Computed values

Na3TaSeS3 [Cm] | HSE06 | incompressibility: 23 GPa
Al2CTe [P-4m2] | MACE-MPA-0 (machine-learned potential) (remark: doubtful: it relaxed to a cell whose proportions differ from the given one's by over 8%) | incompressibility: 86 GPa
BaBiSbO6 [P312] | GGA-PBEsol | incompressibility: 83 GPa
NiCuGa intermetallic [Amm2] | PET-OMat-S (machine-learned potential) | incompressibility: 108 GPa
tantalum nickel silicide TaNiSi4 [R-3m] | PET-OMAD-S (machine-learned potential) | incompressibility: 154 GPa
K4Ba4As3P [P-43m] | GGA-PBEsol | incompressibility: 25 GPa
CaMgZn intermetallic [I4mm] | HSE06 (remark: doubtful: it relaxed to a cell whose proportions differ from the given one's by over 8%) | incompressibility: 34 GPa
BaSrLuAsO6 [F-43m] | MACE-MPA-0 (machine-learned potential) | incompressibility: 142 GPa
Zr2Ta3Al intermetallic [Cmmm] | PET-MAD-S 1.6 (machine-learned potential) | incompressibility: 126 GPa
Ni4CdSb [C2/m] | GGA-PBEsol | incompressibility: 165 GPa
calcium zinc gallium silicide CaZn2GaSi [I4mm] | HSE06 | incompressibility: 67 GPa
CdB2ZrS3O3 [P1] | MACE-MPA-0 (machine-learned potential) | incompressibility: 34 GPa
copper mercury indium telluride Cu3Hg2In3Te8 [P-4] | GGA-PBEsol | incompressibility: 48 GPa
molybdenum indium gallium oxide Mo2InGaO8 [Imm2] | PET-OMat-S (machine-learned potential) | incompressibility: 183 GPa
aluminum tungsten carbide AlW2C2 [Immm] | SevenNet-l3i5 (machine-learned potential) (remark: doubtful: it relaxed to a cell whose proportions differ from the given one's by over 8%) | incompressibility: 246 GPa
Ga6PAs4Sb [Pmm2] | PET-OMAD-S (machine-learned potential) | incompressibility: 63 GPa
zirconium palladium bismuth arsenide Zr3Pd4Bi3As [I222] | GGA-PBEsol | incompressibility: 106 GPa
CdZn2HgSe3Te [Cm] | Stillinger-Weber (force field) | incompressibility: 60 GPa
TaNi2Al [P4/mmm] | GGA-PBEsol | incompressibility: 200 GPa
ScHfV2P2 [I4mm] | GGA-PBEsol | incompressibility: 174 GPa
Na2RuO2Cl4 [I4/mmm] | GGA-PBEsol | incompressibility: 19 GPa
cesium beryllium chloride CsBe2Cl5 [C2] | HSE06 | incompressibility: 11 GPa
V2Ni3 [I4/mmm] | PET-OMat-S (machine-learned potential) | incompressibility: 194 GPa
CdZn4SSe4 [R3m] | MACE-MPA-0 (machine-learned potential) | incompressibility: 53 GPa